Formula & Symmetry & Theory & Remark & Energy relative to the composition-weighted average of CdTe and MgTe in their F$\bar{4}$3m forms [meV/atom] \\
\hline
MgCdTe$_{2}$ & P$\bar{4}$m2 & PBE+D3 & doubtful: it includes the strain energy of another functional's geometry & -0.960 \\